monoclinic La2MgRhO6 in P2_1/c by r2SCAN → net magnetic moment 0.1 μB per atom
triclinic BaAg(SO4)2 in P-1 by HSE06 → sizes of the largest moments within atomic spheres (Ag) 0.58 μB
cubic UPuRuPd in F-43m by r2SCAN → states at the Fermi level 0.48 per eV per atom
Sn2GeF8 in C2/m by r2SCAN+rVV10 → density 4.47 g/cm³